formula & symmetry & functional & number of 2p electrons per carbon atom in filled states & band center ε_2p − E$_{VBM}$ of occupied C states [eV] & number of 1s electrons per hydrogen atom in filled states & band center ε_1s − E$_{VBM}$ of occupied H states [eV] & number of 2p electrons per oxygen atom in filled states & band center ε_2p − E$_{VBM}$ of occupied O states [eV] \\
\hline
C$_7$H$_{12}$N$_{12}$O$_4$S & #2 & r2SCAN+rVV10 & 2.5 & -5.55 & 0.5 & -6.32 & 4.7 & -3.48 \\